Calculated properties

Sr<sub>4</sub>MgZn<sub>3</sub> (I4/mmm, #139) by r²SCAN -> lattice constant a 7.917 Å, lattice constant c 15.79 Å, density 3.832 g/cm³, mean distance to the nearest neighbour 3.390 Å, mean distance from Sr to its 14 nearest neighbours 3.654 Å